Pm-3m VTc(111) on P-3c1 Mg4Nb2O9(0001)
functional: r²SCAN+rVV10
remark: this method failed a lab check: work of separation
interfacial work of separation: 1.66 J m⁻²

crystalline MoTaN2 on amorphous HfSiO4 with 7 O/nm² between them
functional: r²SCAN with HSE06 band edges
remark: a learned potential made the glass; doubtful
p-SBH: 3.306 eV

O as an interstitial at the interface of TiSi(010) on Si(110), 1.59×10¹⁴ per cm²
functional: r²SCAN
remark: a nearly equal site gives another shift; the contact is strongly strained; an idealized interface; this method failed its lab check
E(interstitial in Si interior) − E(main interface site): 0.38 eV
ΔE (main interface site → interfacial interstitial site): 0.00 eV
energy of an interstitial in bulk TiSi relative to the main interface site: 1.69 eV
energy difference ΔE (Si site in the bulk-like region of TiSi minus main interfacial site): 1.73 eV

LaGaₓY₁₋ₓO₃ (x = 0.5)/LaAlₓSc₁₋ₓO₃ (x = 0.25) interface, coherently strained to (001)-oriented LaGa₀.₅Y₀.₅O₃
functional: a dielectric-dependent hybrid with spin–orbit coupling
remark: this method failed a lab check: barrier for electrons
electron barrier from LaGa₀.₅Y₀.₅O₃ into LaAl₀.₂₅Sc₀.₇₅O₃: -0.391 eV

tetragonal CuInS₂(110)/tetragonal ZnGeP₂(110) heterojunction
functional: r²SCAN+rVV10 with dielectric-dependent hybrid r²SCAN band edges
remark: not checked against measurements
hole barrier from CuInS₂ into ZnGeP₂: -0.11 eV
electron barrier from ZnGeP₂ into CuInS₂: -0.83 eV

tetragonal AgIn₅Se₈(001)/tetragonal Pb₂ZrTiO₆(110) [perovskite (100)] heterojunction
functional: r²SCAN+rVV10 with HSE06 band edges
hole barrier from AgIn₅Se₈ into Pb₂ZrTiO₆: -0.34 eV

c-BN(110)/trigonal HfS₂(0001) heterojunction
functional: r²SCAN+rVV10 with HSE06 band edges
hole barrier from BN into HfS₂: -1.19 eV
electron barrier from HfS₂ into BN: 2.75 eV

Pm-3n W(110) on F-43m ZnTe(110)
functional: r²SCAN+rVV10 with HSE06 band edges
remark: this method failed a lab check: a barrier's change between two metals on one substrate
n-SBH: 1.06 eV
p-SBH: 0.97 eV

1T'-MoTe₂(001) contact to rhombohedral GeTe(112̄0)
functional: r²SCAN+rVV10 with HSE06 band edges
remark: this method failed a lab check: a barrier's change between two metals on one substrate
n-SBH: 0.65 eV

crystalline Mo₃YN₄/a-ZrO₂ interface, interfacial oxygen 2 nm⁻²
functional: r²SCAN with HSE06 band edges
remark: a learned potential made the glass; doubtful
p-SBH: 3.66 eV

hexagonal NbSe₂(0001)/tetragonal CdZnTe₂(112) [zincblende (110)]
functional: r²SCAN+rVV10
smallest cross-interface atomic separation: 3.37 Å
interface dipole potential step ΔV: 0.39 eV

a-Si₀.₇Y₀.₃O₁.₈₅ on GaN
functional: r²SCAN with hybrid band edges
remark: a learned potential made the glass
valence-edge offset (barrier for holes): 1.406 eV